DFT results

Q: What does PET-MAD-S 1.6 (machine-learned potential) give for the (11-20) surface of Si2GeSn (space group R3m) (6.2 Å film, hydrogen-capped)?
A: The surface energy relative to the bulk and H2 molecules is 0.264 J/m².

Q: What does DFT (LDA) give for a neutral Cd vacancy in a sheet of CdCl2 (36-atom cell, Cd-rich) (remark: doubtful: it includes the strain energy of another functional's geometry)?
A: The formation energy is 6.1 eV.

Experimentally, AlN (P63mc) has an ionisation energy of 9.5 eV (air-exposed epitaxial film, unchanged after sputter and anneal, synchrotron ARUPS).
Task: estimate the DFT (LDA) result for the (10-10) surface plane of AlN (aluminium nitride) (10.8 Å film).
Answer: ionization energy 5.9 eV

Task: estimate the DFT-r2SCAN result for a 2D sheet of Al6Te3SeS2 (remark: doubtful).
Answer: electron affinity 3.7 eV

Q: What does r2SCAN+rVV10+SOC give for a 2D sheet of monoclinic SnGeF4 (space group #4) (1 layer) (remark: doubtful)?
A: The electron effective mass is 1.83 electron masses.

Task: estimate the SevenNet-l3i5 (machine-learned potential) result for tetragonal SrSnP(100) (space group #129) (10.8 Å film).
Answer: surface energy 0.6 J/m²

Q: What does DFT-PBEsol give for NiAs-type SnCu(10-10) (7.1 Å film) (remark: doubtful)?
A: The density of states within about 0.2 eV of the Fermi level is 0.507 states/eV per atom.

Task: estimate the r2SCAN+D4 result for trigonal Mg3ZnO4(11-20) (space group #156) (8.2 Å film).
Answer: calculated band gap 2.8 eV

Q: What does PET-OMat-S (machine-learned potential) give for rhombohedral CoPtSi4(11-20) (space group #166) (5.8 Å film)?
A: The surface energy is 1.3 J/m².

Task: estimate the DFT-PBE result for a sheet of BP.
Answer: mean in-plane Young's modulus of the sheet 135.5 N/m

Q: What does PBE+D3(BJ) give for a 2D sheet of monoclinic NbMoS4 (space group #12) (2 layers)?
A: The cleavage energy is 0.6 J/m².

Task: estimate the DFT-PBEsol result for NiAs-type nickel bismuthide(11-20) (8.2 Å film).
Answer: density of states within about 0.4 eV of the Fermi level 0.674 states/eV per atom

Task: estimate the DFT-PBE result for orthorhombic PtCuSn2(010) (space group #58) (7.1 Å film).
Answer: density of states within about 0.2 eV of the Fermi level 0.506 states/eV per atom

Q: What does DFT-PBE give for orthorhombic MnS2 (manganese disulphide) (space group #62) (remark: not the ground state)?
A: The magnetic moment is 0.9 μB per atom.

Q: What does HSE06@PBE give for a sheet of MoSeTe (space group P63mc) (3 layers)?
A: The calculated band gap is 0.6 eV.

Q: What does PBE+D3(BJ) give for rhombohedral Al2B3As5(11-20) (space group #160) (3.6 Å film)?
A: The electron affinity is 3.8 eV.

In experiments on TiO2 (phase not stated), the ionisation energy is 7.3 eV.
Q: What does DFT (LDA) give for the (100) surface plane of titanium(IV) oxide(B) (space group #12) (17.6 Å film)?
A: The ionization energy is 7.8 eV.

Task: estimate the GFN1-xTB (tight binding) result for a 2D sheet of WSSe.
Answer: calculated widest gap near the Fermi level 2.106 eV and calculated gap between filled and empty levels 2.106 eV

Task: estimate the PBE+D3(BJ) result for As substituting for Se in 1T-TiSe2 (space group P-3m1) (25% As).
Answer: density of states within about 0.4 eV of the Fermi level 0.413 states/eV per atom

Task: estimate the MACE-MPA-0 (machine-learned potential) result for trigonal Ga3Sc2AlPN5 (space group #143).
Answer: formation energy -1.0 eV per atom

Task: estimate the DFT-PBEsol result for neutral V_{Hg} (site 1 of 3) in trigonal Cd3Hg3S2Se4 (space group #156) (36-atom cell) (remark: doubtful: the moment doesn't fit the electron count, so bands are partly filled on this k-mesh).
Answer: net spin moment of the cell 0.887 μB and largest spin moment on one atom 0.103 μB

Experimentally, MoTe2 (P63/mmc) has an ionisation energy of 4.9 eV ((0001) face, photoemission).
Q: What does vdW-DF-cx give for a sheet of 2H-MoTe2 (space group P63/mmc) (1 layer)?
A: The ionization energy is 5.0 eV.

Task: estimate the PBE+D3(BJ) result for a 2D sheet of monoclinic Sb4Se3Te3 (space group #8) (3 layers) (remark: doubtful).
Answer: ionization energy 4.5 eV

Q: What does DFT-PBE give for rutile vanadium(IV) oxide(001) (space group #136) (5.7 Å film)?
A: The density of states within about 0.2 eV of the Fermi level is 0.494 states/eV per atom, the spin polarisation near the Fermi level is 99.20 % and the largest spin moment on one atom is 1.122 μB.

Q: What does r2SCAN+rVV10 give for neutral In_{Se} (site 2 of 2) in γ-indium(II) selenide (space group #160) (28-atom cell, In-rich) (remark: doubtful: it includes the strain energy of another functional's geometry)?
A: The formation energy is 1.9 eV.

Task: estimate the SevenNet-l3i5+D3(BJ) (machine-learned potential) result for cubic Cs2NaScF6(110) (space group #225) (9.1 Å film).
Answer: surface energy 0.5 J/m²

Task: estimate the DFT-r2SCAN result for N_{C} in chromium gallium carbide MAX phase (25% N).
Answer: density of states within about 0.4 eV of the Fermi level 0.897 states/eV per atom

Task: estimate the DFT-PBEsol result for a (0001) thin film of Cu (copper) (about 8 Å thick, with Ru for the outermost Cu).
Answer: mean distance to the nearest neighbour 2.523 Å, height between the outermost atoms 6.425 Å and distance from a replaced site to the nearest atom of the rest of the film 2.612 Å

Q: What does PET-OMat-S (machine-learned potential) give for trigonal TiSiC2(11-20) (space group #156) (6.4 Å film)?
A: The surface energy is 1.9 J/m².

Q: What does DFT-r2SCAN give for neutral Ga_{i} in rhombohedral Sc2InGaO6 (space group #146) (40-atom cell, from the pure elements)?
A: The formation energy is 6.1 eV.

Q: What does DFT-PBE give for tetragonal MnFeNi2(100) (space group #119) (3.6 Å film)?
A: The magnetic moment is 2.1 μB per atom.

Task: estimate the vdW-DF-C09 result for a 2D sheet of BN (boron nitride).
Answer: ionization energy 6.0 eV